We ran r2SCAN+rVV10 on a c-ZrO2 (100) slab in vacuum (Fm-3m, 4 cation layers) (bare) (remark: not checked against measurements; the film left that phase as it relaxed, and what it became depends on the search) and found that its average bond length d_avg in cation layer 1 from the surface (mean of both sides of the slab) is 2.050 Å and its average bond length d_avg in cation layer 2 from the surface (mean of both sides of the slab) is 2.104 Å.
We ran r2SCAN+rVV10 on a free-standing (101) film of 8 cation layers cut from polar orthorhombic (Pca21) HfO2 (polar axis c, at -1.5% biaxial strain, with 1 × (OH⁻ added on the positive face and H⁺ added on the negative face) per 35 Å² cell) (remark: not checked against measurements) and found that its ⟨d_bond⟩ in cation layer 1 from the P+ face is 2.063 Å, its ⟨d_bond⟩ in cation layer 2 from the P+ face is 2.151 Å, its ⟨d_bond⟩ in cation layer 3 from the P+ face is 2.131 Å, its ⟨d_bond⟩ in cation layer 4 from the P+ face is 2.121 Å, its ⟨d_bond⟩ in cation layer 5 from the P+ face is 2.121 Å and its ⟨d_bond⟩ in cation layer 6 from the P+ face is 2.120 Å.
We ran r2SCAN+rVV10 on a freestanding Hf0.5Zr0.5O2 membrane with (010) faces and 4 cation layers, derived from the monoclinic P21/c polymorph (Hf and Zr in alternate planes, bare) (remark: not checked against measurements; the film left that phase as it relaxed, and what it became depends on the search) and found that its average bond length d_avg in cation layer 1 from the surface (mean of both sides of the slab) is 2.082 Å and its average bond length d_avg in cation layer 2 from the surface (mean of both sides of the slab) is 2.136 Å.